Pb3Nb2HfO9 in P-3m1
functional: DFT-r2SCAN
density ρ: 9.184 g cm⁻³
avg. NN distance r_NN: 2.188 Å
unit-cell parameter a: 5.785 Å
c-axis lattice parameter: 7.048 Å
mean distance between the hafnium site and the 6 closest atoms: 2.078 Å

monoclinic Ca₂UP₂O₁₀ in C2/m, monoclinic
functional: DFT-r2SCAN
density ρ: 4.649 g cm⁻³
avg. NN distance r_NN: 1.686 Å
unit-cell parameter a: 11.72 Å
lattice parameter b: 5.512 Å
c-axis lattice parameter: 6.315 Å
∠(a, c) of the conventional cell: 108.9 °